Computed values

the aqueous cleavage of the Si-O bond of Si(OH)2F-OSiH3 (a cluster model of SiO2) by HF2⁻ (6 further explicit waters, etchant at 1 mol/L, associative path) was studied in PBE0-D3(BJ)/SMD//B3LYP-D4 (remark: this method missed its lab check; the change with temperature is unreliable), where its log10 k (Eyring, per bond, k in s⁻¹, 80 °C, 1 M etchant) equals 5.6. the aqueous cleavage of the Si-N bond of Si(NH2)2(OH)-NHSiH3 (a cluster model of silicon nitride) by F⁻ (6 further explicit waters, etchant at 1 mol/L, associative path) was studied in LC-ωPBE-D3(BJ)/SMD//B3LYP-D4 (remark: this method missed its lab check; the change with temperature is unreliable; ωB97M-V's Si-N barriers are far below those from measured etch rates), where its log10 k (Eyring, per bond, k in s⁻¹, 80 °C, 1 M etchant) equals 4.0. Ge–O bond cleavage by HCl in the germanium silicate cluster model GeF₃-OSi(OH)₃ in aqueous solution (with 3 extra water molecules treated explicitly, 1 mol L⁻¹ preassembled etchant, via an associative pathway) was studied in LC-ωPBE-D3(BJ)/SMD//B3LYP-D4 (remark: this method missed its lab check; the change with temperature is unreliable), where its base-10 logarithm of the per-bond Eyring rate in s⁻¹ at 80 °C and a pre-associated etchant concentration of 1 mol L⁻¹ equals 8.2. Within r2SCAN-D4/SMD//B3LYP-D4, H₃PO₄-mediated Ge–O bond scission in the GeO₂ model cluster Ge(OGeH₃)₂(OH)-OGeH₃ in water (associative pathway, 3 additional explicit waters, etchant concentration 1 mol/L) (remark: this method missed its lab check; the change with temperature is unreliable) is found to have a log10 k (Eyring, per bond, k in s⁻¹, 80 °C, 1 M etchant) of 6.9 and a log10 k (Eyring, per bond, k in s⁻¹, 160 °C, 1 M etchant) of 5.9. Within LC-ωPBE-D3(BJ)/SMD//B3LYP-D4, the rupture of the Si–N linkage upon HF₂⁻ attack on Si(NH₂)₂(OH)–NHSiH₃ (a molecular model of silicon nitride) in aqueous media (+1 explicit H2O, [etchant] = 1 M, associative route) (remark: this method missed its lab check; the change with temperature is unreliable; probably overstates the barrier, as another protonated group would leave first; with so few waters the barrier may be far off; ωB97M-V's Si-N barriers are far below those from measured etch rates) is found to have a log10 k (Eyring, per bond, k in s⁻¹, 80 °C, 1 M etchant) of 3.0. the aqueous Si-O bond cleavage by the HF + H₃O⁺ pair in the silylated oxide or low-k film cluster model Si(CH₂Cl)(CH₃)₂-OSiH₃ (3 additional explicit water molecules, 1 M preassociated etchant, direct pathway without adduct formation) was studied in r2SCAN-D4/SMD//B3LYP-D4 (remark: this method missed its lab check; the change with temperature is unreliable), where its base-10 logarithm of the per-bond Eyring rate in s⁻¹ at 80 °C and a pre-associated etchant concentration of 1 mol L⁻¹ equals -0.7. Ge–Si bond cleavage in GeH₂(SiH₃)-SiH₃ (a cluster model of SiGe) by OH⁻ in aqueous solution (extra explicit H2O: 4, etchant: 1 mol/L, pathway: direct, no adduct) was studied in ωB97M-V/C-PCM//B3LYP-D4 (remark: this method missed its lab check; the change with temperature is unreliable; ωB97M-V's barriers for Ge and SiGe are far above those from measured etch rates), where its log10 k (Eyring, per bond, k in s⁻¹, 80 °C, 1 M etchant) equals -6.4. Within ωB97M-V/SMD//B3LYP-D4, Al-O cleavage by HCl(aq) in a model of Al silicate (cluster: [Al(OH)₃-OSi(OH)₃]⁻) (extra explicit H2O: 3, etchant: 1 mol/L, preassociated, pathway: metal binds incoming ligand first) (remark: this method missed its lab check; the change with temperature is unreliable; the metal has fewer neighbors than in many solids, so may react far more easily than its film; the metal may hold too few waters; ωB97M-V's barriers on metals are below measured ones; forms with a further bridge, which can be much lower, were left out) is found to have a base-10 logarithm of the per-bond Eyring rate in s⁻¹ at 80 °C and a pre-associated etchant concentration of 1 mol L⁻¹ of 5.5. Si(OH)₃-GeH₃ + NH₄⁺/F⁻ (aqueous Si–Ge cleavage, SiGe cluster model) (with 3 extra water molecules treated explicitly, 1 mol L⁻¹ preassembled etchant, via an associative pathway) was studied in PBE0-D3(BJ)/SMD//B3LYP-D4 (remark: this method missed its lab check; the change with temperature is unreliable; ωB97M-V's barriers for Ge and SiGe are far above those from measured etch rates), where its base-10 logarithm of the per-bond Eyring rate in s⁻¹ at 80 °C and a pre-associated etchant concentration of 1 mol L⁻¹ equals 5.6.